Calculated properties

Formula & Space group & Method & Refractive index n$_a$ at 589 nm & Refractive index n$_b$ at 589 nm & Index of refraction for c-polarized light (589 nm) & measured \\
\hline
open-framework elemental silicon (Si24) & Cmcm, No. 63 & r2SCAN shifted to the HSE06 gap & 3.80 & 3.81 & 4.03 & Si (Fd-3m): refractive index = 3.4 (rounded); Si (phase not stated): refractive index = 3.418 (single crystal, at 299792 nm, at 1 THz, float-zone, high resistivity) \\
manganese(II) chromate & Cmcm, No. 63 & r2SCAN+U shifted to the HSE06 gap & 3.11 & 2.97 & 2.79 & - \\